[r2SCAN meta-GGA] Ti2Ge3Si (Pmma): calculated density = 6.05 g/cm3, energy relative to the most stable decomposition products = 53 meV atom⁻¹, cohesive energy = 4.70 eV per atom, N(EF) = 0.25 per eV per atom
[r2SCAN+rVV10] C3Ca3Cl2 (Cmcm): calculated density = 2.58 g/cm3, energy relative to the most stable decomposition products = -49 meV atom⁻¹, cohesive energy = 5.34 eV per atom
[r2SCAN+rVV10] Br2NpSe2 (P-1): calculated density = 5.93 g/cm3, energy relative to the most stable decomposition products = 50 meV atom⁻¹, cohesive energy = 3.98 eV per atom
[r2SCAN meta-GGA] Cu3Mn3Te8 (copper manganese telluride) (R-3m): calculated density = 6.47 g/cm3, energy relative to the most stable decomposition products = 35 meV atom⁻¹, cohesive energy = 3.10 eV per atom, N(EF) = 0.57 per eV per atom
[r2SCAN meta-GGA] RbCu4Se3 (rubidium copper selenide) (P4/mmm): calculated density = 5.94 g/cm3, energy relative to the most stable decomposition products = 12 meV atom⁻¹, cohesive energy = 3.44 eV per atom, N(EF) = 0.39 per eV per atom
[r2SCAN+rVV10] Ag2ZnSnTe4 (I-42m): calculated density = 5.97 g/cm3, energy relative to the most stable decomposition products = 35 meV atom⁻¹, cohesive energy = 2.88 eV per atom
[r2SCAN+U] Sr4CaMg4Co3(PO4)8 (P1): calculated density = 3.80 g/cm3, energy relative to the most stable decomposition products = 18 meV atom⁻¹
[r2SCAN meta-GGA] intermetallic Li3Rh2Zn4 (P-3m1): calculated density = 6.72 g/cm3, energy relative to the most stable decomposition products = 4 meV atom⁻¹, cohesive energy = 2.76 eV per atom, N(EF) = 0.31 per eV per atom
[r2SCAN+D4] 1T-hafnium ditelluride (P-3m1): calculated density = 7.63 g/cm3, N(EF) = 0.097 per eV per atom
[r2SCAN+rVV10] Ba2Cu2S3 (barium copper sulfide) (C2/m): calculated density = 4.65 g/cm3, energy relative to the most stable decomposition products = 83 meV atom⁻¹, cohesive energy = 4.56 eV per atom
[r2SCAN+rVV10] PbFCl-type strontium fluoroiodide: calculated density = 4.90 g/cm3, energy relative to the most stable decomposition products = -61 meV atom⁻¹, cohesive energy = 4.60 eV per atom
[r2SCAN meta-GGA] MnGa7Si8O28 (P1): calculated density = 4.19 g/cm3, energy relative to the most stable decomposition products = 41 meV atom⁻¹, cohesive energy = 5.74 eV per atom
[r2SCAN meta-GGA] ThCu6 (Pnma): calculated density = 9.99 g/cm3, energy relative to the most stable decomposition products = -28 meV atom⁻¹, cohesive energy = 4.32 eV per atom, N(EF) = 0.44 per eV per atom
[r2SCAN meta-GGA] Sr3Cu2Ge3 (Cmcm): calculated density = 5.13 g/cm3, energy relative to the most stable decomposition products = 38 meV atom⁻¹, cohesive energy = 3.60 eV per atom, N(EF) = 0.55 per eV per atom
[r2SCAN meta-GGA] stannous oxide (SnO) (Fm-3m), no spin: calculated density = 6.84 g/cm3, cohesive energy = 3.79 eV per atom, N(EF) = 0.023 per eV per atom [experimental value: SnO (P4/nmm): cohesive energy = 833 kJ/mol (heats of formation); SnO (cubic or tetragonal): density = 6.446 g/cm³]
[r2SCAN+rVV10] CsV5Se8 (cesium vanadium selenide) (C2/m): calculated density = 5.56 g/cm3, energy relative to the most stable decomposition products = 1 meV atom⁻¹, cohesive energy = 4.45 eV per atom, N(EF) = 0.23 per eV per atom